Relaxed structures from a DFT study of the aqueous cleavage of the Y-O bond of Y(OH)F(H2O)-OY(OH)2(H2O) (a cluster model of Y2O3) by HCl; 3 further explicit waters, its parts already together

They can include metastable forms and fragments. Learned potentials proposed many of the starting structures.

An intermediate (1 Cl, 1 F, 14 H, 9 O and 2 Y atoms, singlet), relaxed in B3LYP-D4 in a continuum of water:
27
pbc="F F F"
O 2.22 0.909 0.514
Y 1.273 -1.081 0.294
O 2.061 -2.273 1.852
O -2.127 2.603 2.193
O -0.562 -0.259 1.351
Y -1.941 1.149 0.233
O 2.758 -2.273 -1.202
O -1.772 -0.241 -1.515
F -3.802 0.471 0.968
Cl -2.853 3.148 -1.314
O 0.822 -0.07 -1.912
O -0.532 -2.402 -0.675
O 0.121 2.372 0.143
H 2.69 1.132 1.33
H 2.594 -2.858 2.398
H -2.656 2.318 2.955
H 0.992 1.853 0.295
H -1.314 2.981 2.564
H -2.393 -0.235 -2.256
H 1.114 0.852 -1.969
H 3.097 -3.152 -0.972
H -0.184 -0.04 -1.932
H -1.14 -1.696 -1.064
H 0.284 2.991 -0.583
H -0.294 -2.988 -1.41
H 2.59 -2.292 -2.158
H -1.043 -0.919 1.872

An intermediate (1 Cl, 1 F, 14 H, 9 O and 2 Y atoms, singlet), relaxed in B3LYP-D4 in a continuum of water:
27
pbc="F F F"
O 2.477 0.251 0.215
Y 0.934 -1.327 -0.024
O 2.326 -2.97 0.078
O 0.755 -0.386 -2.223
O -1.379 -0.287 -0.223
Y -1.094 2.229 0.158
O -0.484 1.849 -1.915
O -1.06 1.178 2.288
F -1.181 4.318 0.326
Cl -3.767 2.068 0.101
O 1.192 2.37 0.708
O 0.206 -1.023 2.047
O -0.502 -3.068 -0.973
H 3.129 0.403 -0.483
H 2.116 -3.902 -0.064
H 0.274 0.521 -2.168
H -0.134 2.577 -2.448
H 0.266 -0.909 -2.875
H -0.548 0.276 2.258
H 1.403 2.633 1.616
H -1.997 -0.672 0.42
H 1.761 1.519 0.509
H -1.91 0.997 2.716
H -0.339 -3.999 -0.758
H 0.791 -1.227 2.789
H -1.467 -2.962 -0.976
H -1.77 -0.457 -1.096

The products' complex (1 Cl, 1 F, 14 H, 9 O and 2 Y atoms, singlet), relaxed in B3LYP-D4 in a continuum of water:
27
pbc="F F F"
O 2.419 -0.957 -0.156
Y 0.65 -2.276 -0.28
O 1.245 -4.27 -0.567
O 0.013 -1.376 -2.197
O -1.693 -1.988 0.185
Y -0.839 1.862 0.613
O -0.898 0.916 -1.554
O -1.407 0.062 1.785
F -0.462 3.19 2.207
Cl -3.379 2.579 0.242
O 1.435 1.288 0.533
O 0.519 -1.671 2.043
O -0.195 3.777 -0.778
H 2.983 -0.856 -0.935
H 1.541 -5.135 -0.865
H 0.659 -1.293 -2.914
H -1.645 1.114 -2.138
H -0.527 -0.006 -1.846
H -2.032 0.127 2.52
H 1.864 0.389 0.244
H -1.762 -1.174 0.781
H 2.029 1.684 1.188
H 1.338 -1.302 2.409
H 0.347 4.484 -0.393
H -0.178 -0.939 2.102
H 0.212 3.574 -1.635
H -2.237 -1.803 -0.595

The reactants' complex (1 Cl, 1 F, 14 H, 9 O and 2 Y atoms, singlet), relaxed in B3LYP-D4 in a continuum of water:
27
pbc="F F F"
O 2.819 -0.129 0.126
Y 0.7 -1.24 0.541
O 1.559 -2.137 2.261
O -1.38 -2.015 0.531
O -0.094 0.691 1.423
Y -1.778 1.753 0.414
O -3.044 -0.156 0.931
O -1.885 1.073 -1.654
F -3.094 3.188 1.209
Cl 2.286 2.218 -1.818
O 1.54 -3.057 -0.829
O 0.343 -0.312 -1.658
O -0.108 3.338 -0.204
H 2.765 0.682 -0.44
H 2.173 -2.514 2.898
H -2.416 -0.979 0.784
H -1.703 -2.698 -0.073
H -3.411 -0.238 1.824
H -2.666 0.644 -2.029
H 3.349 0.117 0.9
H 0.506 1.197 1.988
H 1.189 -3.194 -1.723
H 1.636 -3.943 -0.444
H 0.985 0.403 -1.862
H -0.556 0.151 -1.725
H 0.672 3.001 -0.721
H -0.386 4.153 -0.65
